Calculated properties

| Crystal | Case | Method | Remark | Cumulative average reaction energy up to this coverage, starting from zero [eV] |
|---|---|---|---|---|
| (000-1) face of 4H-SiC with one H on each top C atom, after adsorbing 2.0 H atoms per nm² | reaction 1/2 H2(g) → H(surface), lateral cell area of 0.98 nm² | RPBE//r²SCAN+rVV10 | r2SCAN+rVV10 missed its lab check on metals; a rebuilt layer, which a real surface needn't reach; on the hexagonally stacked one of this polytype's two terraces | 0.39 |
| Ge(111) bearing one H per top Ge atom, following adsorption of 1.6 H per nm² | reaction 1/2 H2(g) → H(surface), lateral cell area of 1.25 nm² | r²SCAN+rVV10 | this method missed its lab check on metals; a rebuilt layer, which a real surface needn't reach | 0.39 |
| initially bare Rh(100), after adsorbing 13.9 S per nm² | reaction H2S(g) → S(surface) + H2(g), 1.15 nm² cell | r²SCAN+rVV10 | this method missed its lab check; a rebuilt layer, which a real surface needn't reach; its electronic state is in doubt; r2SCAN+rVV10's magnetism here may be an artefact | -1.66 |